Computed values

an ordered AlAs0.25Sb0.75(11-20) slab (space group R3m) (film 10.7 angstroms in thickness) was studied in DFT-PBEsol, where its electron affinity χ equals 4.49 eV.

Within DFT-PBE, Hf substituting for Ti in alpha-Ti (space group P63/mmc) (1 in 36) is found to have a unit cell dimension a of 2.946 Å, a lattice parameter c of 4.667 Å, an average distance from the dopant site to its 12 nearest neighbors of 2.955 Å and a per-atom volume change ΔV/V_0 of 0.852 %.